Relaxed structures from a DFT study of Ta on Si's site at the C core of the basal 90° Shockley partial in SiC (P63mc)

They can include metastable forms and reference structures, such as a clean host or a free molecule. Learned potentials proposed many of the starting structures, and made any amorphous part.

The defect in the dipole's cell (C448Si447Ta, net moment 1 μB), relaxed in r2SCAN:
896
Lattice="19.5304 -20.1947 -1.4829 17.7455 20.1947 1.5496 0 0 12.3107" pbc="T T T"
C 7.006 -2.98 -0.082
Si 5.327 -2.256 -0.103
C 19.093 -17.971 -0.038
Si 20.889 -17.346 -0.04
C 20.978 -15.452 -0.015
C 15.687 -15.424 -0.016
Si 17.46 -14.801 -0.011
Si 22.77 -14.827 -0.009
C 17.498 -12.908 0.011
C 22.812 -12.921 0.018
Si 15.735 -12.275 0.013
Si 21.039 -12.286 0.018
Si 26.382 -12.305 0.037
C 10.429 -10.414 0.025
C 15.735 -10.396 0.033
C 21.051 -10.391 0.038
C 26.395 -10.39 0.048
Si 13.963 -9.778 0.034
Si 19.271 -9.76 0.04
Si 24.616 -9.744 0.047
C 8.648 -7.95 0.007
C 29.972 -7.823 0.049
Si 10.42 -7.355 0.04
C 31.811 -5.316 0.025
Si 6.932 -4.853 -0.031
Si 28.179 -4.575 0.035
C 33.732 -2.812 -0.01
C 28.169 -2.601 0
Si 31.965 -2.15 -0.025
C 13.941 -7.899 0.053
C 19.25 -7.863 0.061
C 24.614 -7.828 0.064
Si 15.697 -7.259 0.062
Si 21.022 -7.23 0.066
Si 26.398 -7.176 0.065
C 10.411 -5.505 0.067
C 15.646 -5.375 0.088
C 20.969 -5.339 0.089
C 26.383 -5.255 0.08
Si 12.139 -4.818 0.088
Si 17.394 -4.728 0.093
Si 22.739 -4.692 0.095
C 12.083 -2.932 0.138
C 17.282 -2.835 0.117
C 22.623 -2.799 0.126
Si 15.487 -2.219 0.128
Si 20.797 -2.187 0.121
Si 26.226 -2.075 0.132
C 20.582 -0.304 0.14
Si 18.778 0.323 0.131
Si 10.318 -2.406 0.163
C 15.267 -0.334 0.155
Si 13.445 0.281 0.198
Si 24.051 0.37 0.197
C 25.844 -0.22 0.301
C 9.893 -0.571 0.464
C 8.296 -0.558 1.107
C 29.619 -0.195 1.302
C 4.427 -2.882 1.445
Si 7.883 -2.392 1.444
Si 2.704 -2.217 1.448
C 2.913 -0.322 1.407
Si 4.735 0.288 1.361
Si 31.408 0.386 1.423
C 4.89 2.181 1.411
Si 6.716 2.761 1.415
Si 18.238 -17.333 1.504
C 23.65 -15.472 1.526
C 18.324 -15.441 1.524
Si 14.832 -14.776 1.526
Si 20.106 -14.812 1.529
C 14.856 -12.893 1.549
Si 7.766 -7.348 1.539
C 7.778 -5.492 1.523
C 30.997 -2.759 1.528
Si 34.665 -2.186 1.523
Si 29.207 -2.05 1.499
C 34.874 -0.292 1.486
Si 36.675 0.332 1.497
C 31.584 2.275 1.496
Si 33.356 2.882 1.509
Si 28.167 3.021 1.525
C 6.809 4.676 1.483
C 28.179 4.87 1.541
Si 8.615 5.314 1.538
Si 29.948 5.452 1.538
C 8.626 7.241 1.537
C 12.208 9.782 1.547
Si 10.43 10.441 1.54
Si 15.777 10.408 1.549
C 15.799 12.31 1.528
C 21.099 12.283 1.534
Si 17.583 12.931 1.526
Si 22.871 12.886 1.535
Si 12.241 12.975 1.526
C 17.641 14.824 1.504
C 22.906 14.762 1.511
Si 14.097 15.485 1.501
Si 19.431 15.451 1.499
C 19.547 17.348 1.467
Si 17.804 17.995 1.467
C 20.149 -12.913 1.552
C 25.486 -12.943 1.571
Si 13.091 -12.271 1.551
Si 18.381 -12.283 1.554
Si 23.71 -12.294 1.563
C 13.088 -10.404 1.568
C 18.388 -10.394 1.575
C 23.723 -10.388 1.581
Si 11.313 -9.805 1.567
Si 16.613 -9.765 1.576
Si 21.941 -9.754 1.582
Si 27.29 -9.745 1.591
C 11.302 -7.943 1.579
C 16.589 -7.875 1.597
C 21.928 -7.85 1.602
C 27.295 -7.817 1.599
Si 13.054 -7.297 1.595
Si 18.352 -7.243 1.603
Si 23.706 -7.208 1.606
Si 29.079 -7.169 1.587
C 13.02 -5.422 1.623
C 18.297 -5.355 1.627
C 23.666 -5.31 1.627
C 29.092 -5.235 1.575
Si 9.541 -4.913 1.607
Si 14.755 -4.753 1.632
Si 20.056 -4.714 1.632
Si 30.923 -4.659 1.561
Si 25.446 -4.645 1.63
C 10.607 2.074 1.572
C 21.255 2.23 1.647
C 26.432 2.39 1.638
Si 12.362 2.78 1.635
Si 17.713 2.838 1.642
Si 22.992 2.877 1.646
C 12.252 4.68 1.601
C 17.623 4.727 1.612
C 22.925 4.762 1.611
Si 14.033 5.338 1.601
Si 19.386 5.366 1.608
Si 24.667 5.432 1.596
C 13.998 7.244 1.576
C 19.343 7.259 1.583
C 24.645 7.302 1.578
C 29.954 7.321 1.559
Si 12.208 7.869 1.566
Si 17.562 7.881 1.578
Si 22.871 7.895 1.58
Si 28.18 7.923 1.563
C 17.552 9.772 1.556
C 22.857 9.767 1.563
Si 21.089 10.397 1.556
Si 26.398 10.382 1.567
C 9.554 -3.081 1.675
C 14.657 -2.861 1.665
C 19.938 -2.821 1.657
C 25.352 -2.745 1.668
Si 12.875 -2.263 1.684
Si 18.131 -2.202 1.657
Si 23.489 -2.157 1.669
C 17.929 -0.317 1.672
C 23.223 -0.279 1.722
Si 16.118 0.308 1.685
Si 21.424 0.338 1.683
C 15.953 2.202 1.652
C 12.596 -0.381 1.766
Si 10.739 0.176 1.889
Si 26.625 0.545 1.883
Si 7.422 0.18 2.742
Si 28.832 0.549 2.806
C 5.576 -0.384 2.877
C 19.094 -17.971 3.041
Si 20.889 -17.346 3.042
Si 6.931 -4.851 3.047
C 7.002 -2.977 2.997
Si 5.314 -2.267 2.975
C 32.233 -0.263 2.976
Si 2.06 0.318 2.957
Si 34.031 0.349 3.02
C 7.482 2.052 2.952
C 2.223 2.21 2.979
C 34.2 2.239 3.046
C 29.008 2.395 3.042
Si 4.031 2.825 2.972
Si 30.766 2.944 3.043
Si 5.924 5.333 3.026
C 14.973 14.841 3.043
C 20.285 14.805 3.044
Si 22.065 15.418 3.04
Si 16.775 15.465 3.039
C 16.89 17.362 3.012
C 20.978 -15.452 3.064
C 15.687 -15.424 3.061
Si 17.46 -14.801 3.067
Si 22.771 -14.827 3.07
C 17.498 -12.908 3.089
C 22.812 -12.921 3.096
Si 15.735 -12.275 3.091
Si 21.039 -12.286 3.096
Si 26.385 -12.311 3.119
C 10.429 -10.414 3.102
C 15.735 -10.396 3.111
C 21.051 -10.391 3.116
C 26.397 -10.394 3.126
Si 13.963 -9.778 3.111
Si 19.271 -9.76 3.118
Si 24.617 -9.746 3.124
C 8.648 -7.95 3.084
C 13.941 -7.899 3.131
C 19.25 -7.864 3.139
C 24.615 -7.829 3.141
C 29.972 -7.824 3.127
Si 10.42 -7.354 3.118
Si 15.697 -7.259 3.139
Si 21.022 -7.231 3.144
Si 26.399 -7.177 3.142
C 10.412 -5.505 3.143
C 31.811 -5.317 3.103
Si 28.179 -4.575 3.113
C 33.732 -2.812 3.068
C 28.169 -2.601 3.078
Si 31.965 -2.15 3.053
C 9.521 4.708 3.082
C 14.945 4.711 3.148
C 25.548 4.833 3.136
C 30.811 4.817 3.071
Si 11.329 5.307 3.128
Si 16.718 5.354 3.145
Si 22.035 5.383 3.146
Si 27.302 5.468 3.091
C 11.317 7.23 3.106
C 16.676 7.253 3.12
C 21.999 7.268 3.122
C 27.296 7.328 3.1
Si 9.529 7.865 3.087
Si 14.889 7.875 3.113
Si 20.223 7.884 3.119
Si 25.521 7.914 3.113
C 9.536 9.79 3.079
C 14.883 9.774 3.092
C 20.208 9.768 3.098
C 25.512 9.775 3.107
Si 13.106 10.418 3.084
Si 18.439 10.404 3.092
Si 23.738 10.387 3.099
C 13.126 12.33 3.068
C 18.456 12.299 3.069
C 23.739 12.26 3.08
Si 14.919 12.945 3.064
Si 20.232 12.917 3.068
C 15.647 -5.377 3.165
C 20.969 -5.339 3.166
C 26.383 -5.256 3.157
Si 12.139 -4.817 3.165
Si 17.395 -4.728 3.17
Si 22.739 -4.693 3.173
C 12.085 -2.93 3.214
C 17.283 -2.836 3.195
C 22.623 -2.799 3.204
Si 10.321 -2.395 3.24
Si 15.489 -2.221 3.206
Si 20.797 -2.187 3.198
Si 26.226 -2.075 3.21
C 15.268 -0.336 3.233
C 20.582 -0.304 3.218
Si 18.778 0.322 3.209
C 13.269 2.167 3.208
C 18.615 2.215 3.185
C 23.87 2.26 3.191
Ta 9.501 2.585 3.201
Si 15.039 2.817 3.188
Si 20.365 2.852 3.181
Si 25.572 2.971 3.175
C 20.282 4.738 3.152
Si 13.444 0.273 3.283
Si 24.05 0.37 3.274
C 25.844 -0.22 3.379
C 9.896 -0.54 3.556
C 8.297 -0.546 4.174
C 29.619 -0.195 4.379
Si 4.735 0.286 4.447
C 4.427 -2.881 4.529
Si 7.885 -2.386 4.521
Si 2.704 -2.217 4.529
C 2.914 -0.322 4.491
Si 31.408 0.386 4.501
C 4.888 2.18 4.519
Si 6.71 2.764 4.52
C 19.548 17.347 4.546
Si 17.804 17.994 4.546
C 17.997 19.89 4.519
Si 18.238 -17.333 4.582
C 23.65 -15.471 4.607
C 18.324 -15.441 4.602
Si 14.831 -14.776 4.604
Si 20.106 -14.812 4.607
C 14.856 -12.893 4.626
C 20.149 -12.913 4.63
Si 13.091 -12.271 4.628
Si 18.381 -12.282 4.632
Si 23.709 -12.294 4.641
C 13.088 -10.404 4.646
Si 11.313 -9.805 4.644
Si 7.767 -7.348 4.617
C 7.779 -5.492 4.6
Si 30.923 -4.659 4.639
C 30.997 -2.759 4.605
Si 34.665 -2.186 4.601
Si 29.207 -2.05 4.577
C 34.874 -0.292 4.564
Si 36.676 0.332 4.576
C 31.584 2.275 4.574
Si 33.356 2.882 4.587
Si 28.167 3.021 4.602
C 6.812 4.675 4.565
C 28.179 4.87 4.618
Si 8.627 5.294 4.632
Si 29.948 5.452 4.615
C 8.63 7.228 4.631
C 29.954 7.321 4.636
Si 12.207 7.868 4.644
Si 28.18 7.923 4.64
C 12.208 9.78 4.626
C 17.552 9.771 4.634
C 22.857 9.767 4.641
Si 10.43 10.439 4.617
Si 15.777 10.408 4.627
Si 21.089 10.397 4.634
Si 26.398 10.382 4.644
C 15.799 12.31 4.606
C 21.099 12.283 4.611
Si 17.583 12.931 4.604
Si 22.87 12.887 4.613
Si 12.241 12.975 4.604
C 17.641 14.824 4.582
C 22.905 14.763 4.589
Si 19.431 15.45 4.577
Si 14.097 15.485 4.579
C 25.485 -12.944 4.65
C 18.387 -10.394 4.652
C 23.724 -10.389 4.659
Si 16.613 -9.765 4.654
Si 21.941 -9.754 4.66
Si 27.291 -9.746 4.668
C 11.302 -7.943 4.656
C 16.588 -7.875 4.675
C 21.928 -7.85 4.679
C 27.296 -7.818 4.677
Si 13.054 -7.297 4.672
Si 18.352 -7.243 4.681
Si 23.707 -7.209 4.684
Si 29.079 -7.17 4.665
C 13.02 -5.423 4.7
C 18.297 -5.356 4.705
C 23.666 -5.31 4.705
C 29.092 -5.235 4.653
Si 9.541 -4.912 4.681
Si 14.757 -4.756 4.709
Si 20.056 -4.714 4.71
Si 25.446 -4.645 4.708
C 9.556 -3.077 4.748
C 14.661 -2.866 4.743
C 19.938 -2.821 4.735
C 25.352 -2.746 4.746
Si 18.131 -2.203 4.736
Si 23.489 -2.157 4.747
C 15.955 2.201 4.733
C 21.255 2.229 4.725
C 26.432 2.39 4.716
Si 17.714 2.837 4.72
Si 22.992 2.877 4.724
C 12.245 4.667 4.681
C 17.623 4.727 4.69
C 22.925 4.762 4.689
Si 14.029 5.332 4.68
Si 19.386 5.366 4.685
Si 24.667 5.432 4.674
C 13.996 7.24 4.655
C 19.343 7.259 4.661
C 24.645 7.302 4.656
Si 17.562 7.88 4.656
Si 22.871 7.895 4.657
Si 12.881 -2.272 4.765
C 17.93 -0.317 4.75
C 23.223 -0.279 4.799
Si 16.119 0.307 4.764
Si 21.424 0.338 4.761
Si 12.356 2.761 4.76
C 12.609 -0.4 4.85
C 10.64 2.009 4.883
Si 10.756 0.147 5.025
Si 26.625 0.545 4.96
Si 7.488 0.205 5.822
Si 28.832 0.549 5.883
C 5.612 -0.361 5.952
Si 2.06 0.32 6.038
C 7.691 2.105 6.026
C 19.093 -17.97 6.12
Si 20.888 -17.345 6.121
C 20.978 -15.45 6.142
C 15.686 -15.424 6.139
Si 17.459 -14.801 6.144
Si 22.77 -14.825 6.148
Si 6.932 -4.852 6.124
C 7.007 -2.979 6.073
C 33.732 -2.812 6.146
Si 5.327 -2.255 6.052
Si 31.965 -2.15 6.131
C 32.233 -0.263 6.053
Si 34.031 0.349 6.098
C 2.221 2.213 6.063
C 34.2 2.239 6.124
C 29.008 2.395 6.119
Si 4.029 2.826 6.061
Si 30.765 2.944 6.121
C 30.811 4.818 6.149
Si 5.925 5.334 6.106
C 13.126 12.329 6.146
C 18.456 12.299 6.147
Si 14.919 12.945 6.142
Si 20.233 12.917 6.146
C 14.973 14.841 6.121
C 20.285 14.805 6.122
Si 22.065 15.419 6.121
Si 16.775 15.465 6.117
C 16.89 17.362 6.091
C 17.497 -12.907 6.167
C 22.811 -12.92 6.175
Si 15.735 -12.275 6.169
Si 21.039 -12.286 6.174
Si 26.388 -12.314 6.196
C 10.429 -10.414 6.18
C 15.735 -10.396 6.188
C 21.051 -10.39 6.194
C 26.399 -10.396 6.204
Si 13.962 -9.778 6.189
Si 19.271 -9.76 6.196
Si 24.619 -9.747 6.202
C 8.647 -7.95 6.162
C 13.941 -7.899 6.209
C 19.25 -7.863 6.217
C 24.615 -7.83 6.219
C 29.973 -7.824 6.204
Si 10.419 -7.355 6.194
Si 15.697 -7.259 6.218
Si 21.022 -7.231 6.222
Si 26.399 -7.177 6.22
C 10.411 -5.505 6.22
C 15.647 -5.377 6.244
C 20.969 -5.339 6.244
C 26.383 -5.256 6.235
C 31.811 -5.316 6.181
Si 12.14 -4.821 6.244
Si 17.395 -4.729 6.248
Si 28.179 -4.575 6.19
C 28.169 -2.601 6.155
Si 9.575 2.689 6.248
C 9.537 4.623 6.189
C 14.946 4.71 6.227
C 20.282 4.738 6.229
C 25.548 4.833 6.214
Si 11.327 5.294 6.207
Si 16.718 5.355 6.223
Si 22.035 5.383 6.223
Si 27.302 5.468 6.168
C 11.312 7.22 6.184
C 16.676 7.253 6.198
C 21.999 7.268 6.2
C 27.296 7.328 6.178
Si 9.531 7.868 6.168
Si 14.888 7.873 6.191
Si 20.223 7.884 6.196
Si 25.521 7.914 6.19
C 9.537 9.79 6.157
C 14.883 9.772 6.169
C 20.208 9.768 6.176
C 25.512 9.774 6.184
Si 13.106 10.417 6.162
Si 18.439 10.404 6.169
Si 23.738 10.387 6.177
C 23.739 12.26 6.157
Si 22.739 -4.693 6.251
C 12.085 -2.938 6.294
C 17.283 -2.837 6.274
C 22.623 -2.799 6.281
Si 10.32 -2.418 6.327
Si 15.489 -2.222 6.285
Si 20.797 -2.187 6.276
Si 26.226 -2.075 6.287
C 15.272 -0.338 6.314
C 20.583 -0.304 6.296
Si 18.778 0.322 6.287
C 13.292 2.166 6.301
C 18.616 2.215 6.264
C 23.871 2.26 6.269
Si 15.048 2.818 6.273
Si 20.365 2.852 6.259
Si 25.572 2.971 6.253
Si 13.45 0.273 6.363
Si 24.05 0.37 6.352
C 25.844 -0.22 6.456
C 9.898 -0.592 6.633
C 8.309 -0.562 7.256
C 29.619 -0.195 7.457
Si 4.754 0.292 7.519
C 4.433 -2.876 7.604
Si 7.886 -2.394 7.601
Si 2.708 -2.214 7.605
C 2.925 -0.318 7.565
C 34.874 -0.292 7.642
Si 31.408 0.386 7.578
C 4.934 2.184 7.58
Si 6.778 2.77 7.586
C 6.82 4.677 7.642
C 19.548 17.348 7.625
Si 17.804 17.995 7.624
C 17.997 19.89 7.598
Si 18.235 -17.332 7.659
C 23.653 -15.47 7.681
C 18.323 -15.44 7.68
Si 14.831 -14.776 7.682
Si 20.105 -14.811 7.684
C 14.856 -12.893 7.704
C 20.148 -12.912 7.708
C 25.486 -12.944 7.727
Si 13.091 -12.271 7.706
Si 18.381 -12.282 7.709
Si 23.71 -12.294 7.718
C 13.088 -10.404 7.724
C 18.387 -10.393 7.73
C 23.724 -10.388 7.736
Si 11.313 -9.805 7.722
Si 16.613 -9.764 7.732
Si 21.941 -9.754 7.737
Si 27.291 -9.746 7.746
C 11.302 -7.943 7.734
Si 7.765 -7.351 7.695
Si 29.079 -7.169 7.742
C 7.777 -5.496 7.678
C 29.092 -5.235 7.73
Si 30.923 -4.659 7.717
C 30.997 -2.759 7.683
Si 34.665 -2.185 7.679
Si 29.207 -2.05 7.654
Si 36.675 0.333 7.654
C 31.583 2.275 7.652
Si 33.355 2.882 7.665
Si 28.167 3.021 7.68
C 28.179 4.87 7.696
Si 8.629 5.287 7.709
Si 29.948 5.452 7.693
C 8.636 7.219 7.705
C 13.994 7.239 7.732
C 19.343 7.259 7.739
C 24.645 7.302 7.733
C 29.954 7.321 7.714
Si 12.206 7.864 7.721
Si 17.562 7.88 7.734
Si 22.871 7.895 7.735
Si 28.18 7.923 7.718
C 12.207 9.778 7.703
C 17.552 9.771 7.712
C 22.857 9.767 7.718
Si 10.43 10.44 7.695
Si 15.777 10.407 7.705
Si 21.09 10.397 7.711
Si 26.397 10.381 7.722
C 15.799 12.31 7.684
C 21.099 12.283 7.689
Si 17.583 12.931 7.682
Si 22.871 12.887 7.691
Si 12.241 12.975 7.682
C 17.641 14.824 7.66
C 22.906 14.763 7.667
Si 14.097 15.485 7.656
Si 19.431 15.451 7.656
C 16.588 -7.875 7.753
C 21.928 -7.85 7.757
C 27.296 -7.818 7.755
Si 13.054 -7.298 7.75
Si 18.352 -7.243 7.759
Si 23.707 -7.209 7.761
C 13.02 -5.425 7.779
C 18.297 -5.355 7.783
C 23.666 -5.31 7.783
Si 9.539 -4.921 7.763
Si 14.754 -4.753 7.787
Si 20.056 -4.714 7.788
Si 25.446 -4.645 7.785
C 9.552 -3.094 7.832
C 14.655 -2.86 7.821
C 19.938 -2.821 7.813
C 25.353 -2.746 7.823
Si 12.871 -2.262 7.842
Si 18.131 -2.202 7.814
Si 23.489 -2.157 7.825
C 17.93 -0.317 7.829
Si 16.12 0.308 7.843
Si 21.425 0.338 7.839
C 10.519 2.08 7.837
C 15.96 2.201 7.814
C 21.257 2.23 7.802
C 26.432 2.39 7.794
Si 12.319 2.765 7.81
Si 17.716 2.838 7.8
Si 22.993 2.877 7.801
C 12.243 4.669 7.758
C 17.623 4.727 7.768
C 22.926 4.762 7.766
Si 14.027 5.33 7.758
Si 19.386 5.366 7.763
Si 24.667 5.432 7.752
C 12.585 -0.379 7.925
C 23.223 -0.279 7.877
Si 26.625 0.545 8.038
Si 10.709 0.181 8.063
Si 7.491 0.205 8.903
C 5.616 -0.36 9.03
Si 28.831 0.549 8.961
Si 5.329 -2.254 9.13
C 32.233 -0.263 9.131
Si 2.066 0.321 9.112
C 7.683 2.105 9.119
C 2.233 2.213 9.133
Si 4.05 2.827 9.127
C 19.093 -17.97 9.193
Si 20.888 -17.345 9.191
C 20.977 -15.45 9.217
C 15.686 -15.424 9.217
Si 17.459 -14.801 9.222
Si 22.77 -14.825 9.223
C 17.497 -12.907 9.244
Si 15.735 -12.275 9.246
C 8.648 -7.951 9.24
Si 6.932 -4.853 9.202
C 7.007 -2.98 9.152
C 33.732 -2.811 9.223
C 28.169 -2.601 9.233
Si 31.964 -2.149 9.208
Si 34.03 0.349 9.175
C 34.198 2.24 9.201
C 29.008 2.395 9.197
Si 30.765 2.944 9.199
C 30.811 4.817 9.226
Si 5.927 5.334 9.183
Si 27.302 5.468 9.246
Si 9.531 7.867 9.244
C 9.537 9.79 9.234
C 14.883 9.772 9.247
Si 13.106 10.417 9.239
Si 18.439 10.404 9.247
C 13.126 12.329 9.223
C 18.457 12.3 9.224
C 23.738 12.259 9.235
Si 14.919 12.945 9.219
Si 20.233 12.918 9.223
C 14.973 14.841 9.199
C 20.287 14.807 9.2
Si 22.067 15.422 9.197
Si 16.775 15.465 9.195
C 16.89 17.362 9.169
C 22.811 -12.92 9.251
Si 21.038 -12.285 9.251
Si 26.386 -12.312 9.273
C 10.429 -10.414 9.258
C 15.735 -10.396 9.266
C 21.051 -10.39 9.271
C 26.398 -10.394 9.281
Si 13.963 -9.778 9.267
Si 19.271 -9.76 9.273
Si 24.618 -9.746 9.28
C 13.941 -7.9 9.287
C 19.25 -7.863 9.294
C 24.615 -7.83 9.297
C 29.973 -7.823 9.281
Si 10.42 -7.357 9.273
Si 15.697 -7.258 9.295
Si 21.022 -7.231 9.299
Si 26.399 -7.176 9.297
C 10.412 -5.508 9.299
C 15.646 -5.375 9.321
C 20.969 -5.339 9.322
C 26.383 -5.255 9.313
C 31.811 -5.316 9.258
Si 12.139 -4.819 9.321
Si 17.394 -4.728 9.326
Si 22.739 -4.693 9.328
Si 28.179 -4.575 9.268
C 18.62 2.215 9.341
C 23.871 2.26 9.347
Si 9.546 2.694 9.304
Si 15.033 2.817 9.342
Si 20.368 2.852 9.337
Si 25.572 2.971 9.331
C 9.529 4.628 9.268
C 14.943 4.71 9.304
C 20.283 4.738 9.307
C 25.548 4.833 9.291
Si 11.324 5.295 9.286
Si 16.717 5.354 9.3
Si 22.036 5.383 9.301
C 11.312 7.22 9.262
C 16.675 7.252 9.275
C 21.999 7.269 9.277
C 27.296 7.328 9.255
Si 14.887 7.873 9.268
Si 20.223 7.884 9.274
Si 25.521 7.914 9.268
C 20.209 9.768 9.253
C 25.512 9.774 9.262
Si 23.738 10.386 9.254
C 12.083 -2.933 9.371
C 17.281 -2.835 9.351
C 22.623 -2.799 9.359
Si 10.319 -2.409 9.397
Si 15.485 -2.219 9.361
Si 20.797 -2.187 9.354
Si 26.226 -2.075 9.365
C 15.263 -0.334 9.389
C 20.584 -0.304 9.374
Si 13.435 0.279 9.436
Si 18.78 0.323 9.365
Si 24.051 0.37 9.429
C 13.257 2.17 9.361
C 25.844 -0.22 9.534
C 9.897 -0.576 9.697
C 8.306 -0.558 10.338
C 29.619 -0.195 10.535
C 2.924 -0.319 10.642
Si 4.753 0.292 10.596
Si 18.238 -17.333 10.736
C 4.432 -2.876 10.681
Si 7.886 -2.391 10.678
Si 2.708 -2.214 10.682
Si 29.207 -2.05 10.732
C 34.874 -0.292 10.718
Si 36.676 0.333 10.729
Si 31.408 0.386 10.656
C 4.929 2.184 10.658
C 31.583 2.275 10.73
Si 6.77 2.769 10.664
Si 33.355 2.882 10.742
C 6.817 4.678 10.72
C 17.642 14.824 10.737
C 22.906 14.763 10.745
Si 14.097 15.485 10.734
Si 19.432 15.452 10.733
C 19.55 17.349 10.701
Si 17.806 17.995 10.701
C 18.001 19.891 10.674
C 23.647 -15.47 10.756
C 18.324 -15.441 10.757
Si 14.831 -14.776 10.76
Si 20.106 -14.812 10.761
C 14.856 -12.893 10.782
C 20.149 -12.913 10.785
C 25.483 -12.942 10.803
Si 13.091 -12.271 10.784
Si 18.381 -12.282 10.787
Si 23.708 -12.293 10.795
C 13.088 -10.405 10.802
C 18.387 -10.394 10.808
C 23.723 -10.388 10.814
Si 11.313 -9.805 10.8
Si 16.613 -9.764 10.809
Si 21.941 -9.754 10.815
Si 27.29 -9.744 10.824
C 11.302 -7.944 10.813
C 16.588 -7.875 10.831
C 21.928 -7.85 10.835
C 27.295 -7.816 10.832
Si 7.766 -7.35 10.772
Si 13.054 -7.297 10.828
Si 18.352 -7.243 10.836
Si 23.706 -7.208 10.839
Si 29.079 -7.169 10.82
C 7.778 -5.494 10.756
C 29.092 -5.235 10.808
Si 9.54 -4.917 10.839
Si 30.923 -4.659 10.794
C 30.997 -2.759 10.761
Si 34.665 -2.185 10.755
Si 28.167 3.021 10.758
C 12.243 4.673 10.836
C 17.623 4.727 10.844
C 22.925 4.762 10.844
C 28.179 4.87 10.774
Si 8.625 5.293 10.784
Si 14.028 5.332 10.836
Si 19.386 5.366 10.84
Si 24.667 5.432 10.829
Si 29.948 5.452 10.771
C 8.634 7.224 10.78
C 13.995 7.24 10.81
C 19.343 7.259 10.816
C 24.645 7.302 10.811
C 29.954 7.321 10.792
Si 12.206 7.865 10.8
Si 17.562 7.881 10.811
Si 22.871 7.895 10.813
Si 28.18 7.923 10.796
C 12.207 9.779 10.78
C 17.552 9.772 10.789
C 22.857 9.767 10.796
Si 10.43 10.442 10.772
Si 15.777 10.408 10.782
Si 21.089 10.397 10.789
Si 26.397 10.381 10.8
C 15.8 12.31 10.761
C 21.099 12.283 10.767
Si 17.584 12.932 10.759
Si 22.87 12.887 10.769
Si 12.241 12.976 10.759
C 13.019 -5.423 10.856
C 18.296 -5.355 10.86
C 23.666 -5.31 10.86
Si 14.753 -4.752 10.865
Si 20.055 -4.714 10.865
Si 25.446 -4.645 10.863
C 9.554 -3.087 10.907
C 14.653 -2.859 10.898
C 19.938 -2.821 10.89
C 25.353 -2.745 10.901
Si 12.869 -2.259 10.919
Si 18.13 -2.202 10.891
Si 23.489 -2.157 10.902
C 17.929 -0.317 10.905
Si 16.118 0.309 10.917
Si 21.425 0.339 10.917
C 10.513 2.088 10.884
C 15.958 2.202 10.881
C 21.257 2.23 10.881
C 26.432 2.39 10.871
Si 12.316 2.771 10.884
Si 17.716 2.838 10.873
Si 22.993 2.877 10.879
C 12.582 -0.374 11.003
C 23.223 -0.279 10.955
Si 10.707 0.188 11.134
Si 26.625 0.545 11.116
Si 7.485 0.206 11.983
Si 28.832 0.549 12.039
C 5.611 -0.361 12.109
C 32.233 -0.263 12.208
Si 2.06 0.32 12.187
C 7.675 2.106 12.199
C 2.22 2.212 12.206
Si 4.028 2.827 12.197
C 16.89 17.363 12.245
Si 34.031 0.349 12.252
C 34.2 2.239 12.279
C 29.008 2.395 12.275
Si 30.765 2.944 12.276
C 9.527 4.637 12.339
C 30.811 4.817 12.304
Si 5.921 5.335 12.259
Si 27.302 5.468 12.324
C 11.31 7.224 12.341
C 27.296 7.328 12.333
Si 9.529 7.875 12.319
Si 14.889 7.875 12.345
Si 25.521 7.914 12.346
C 9.538 9.795 12.31
C 14.884 9.774 12.324
C 20.208 9.768 12.331
C 25.512 9.774 12.34
Si 13.106 10.419 12.317
Si 18.439 10.404 12.324
Si 23.738 10.386 12.332
C 13.126 12.33 12.3
C 18.457 12.3 12.302
C 23.739 12.259 12.313
Si 14.919 12.945 12.297
Si 20.233 12.918 12.301
C 14.974 14.841 12.276
C 20.287 14.807 12.277
Si 22.067 15.421 12.274
Si 16.775 15.465 12.272
C 13.285 2.173 12.422
C 18.615 2.215 12.418
C 23.871 2.26 12.425
Si 9.538 2.71 12.357
Si 15.046 2.821 12.412
Si 20.365 2.852 12.414
Si 25.572 2.971 12.408
C 14.948 4.713 12.38
C 20.282 4.738 12.384
C 25.548 4.833 12.369
Si 11.325 5.301 12.363
Si 16.719 5.356 12.377
Si 22.035 5.383 12.379
C 16.676 7.254 12.353
C 21.999 7.268 12.355
Si 20.223 7.884 12.352
C 17.997 19.89 13.75
